hybrid DFT (HSE06) predicts that a Si dangling bond bonded to two O atoms and one Si atom near the interface between SiO2 and Si(110) (1.4 Å into the amorphous SiO2 from interface 1, total charge 0, reaction: Si-H + HCl → Si-Cl + H2) (remark: one path at one site in one model; the products have a lower arrangement; not checked against measurements) has a reverse reaction barrier of 1.61 eV and an energy difference between final and initial states, E_f − Ei of -0.27 eV.

rev-vdW-DF2//r2SCAN+rVV10 predicts that the etch step (*N)2Si(OH)2 + H2O(g) + NH3(g) → (*N)Si(OH)3 + *NH + NH3(g) (H2O breaking the Si-N back bond, with NH3 as the proton's relay; once the site has reacted with 1 H2O; the site also has a dative bond to *NH2) on (0001) surface of β-Si3N4 with 6.0 NH2 nm⁻² and 6.0 NH nm⁻² (1.50 nm² cell) (remark: r2SCAN+rVV10 missed its lab check on barriers; a barrierless path may exist; a higher saddle may lie on the way; a lower path may exist; other bonds change too; the saddle covers only a later part of the step; the saddle covers only part of the step) has a reverse barrier from the adsorbed products of 3.48 eV.

ωB97M-V//r2SCAN+rVV10 with a CCSD(T) cluster correction gives the reaction PH3(g) + Cl* → PH2* + HCl(g) (exchange with a surface group; the two bonds swap partners) at a surface Si atom that is rebonded to a step on Cl-covered Si(001)-2×1 with rebonded SB steps (4.73 nm² cell) (remark: not checked against measurements; a higher saddle may lie on the way; the saddle covers only a later part of the step; the saddle covers only part of the step) a reverse barrier from the adsorbed products of 0.30 eV.

HISS gives an O vacancy near the interface of amorphous La2O3 on amorphous HfO2 (1.2 Å into the amorphous La2O3 from interface 1, total charge +1, reaction: H in the O vacancy → the vacancy + H on a nearby anion) (remark: one path at one site in one model; an end point may not be fully relaxed; may include a change elsewhere in the stack; not checked against measurements) a reverse reaction barrier of 0.47 eV.